First-principles data

rock-salt thorium nitride (Fm-3m), based on the r2SCAN crystal structure / RPA / ΔH_f: -1.50 eV per atom; vs observed: formation enthalpy = -93.5 kcal/mol (single crystal, 298 K)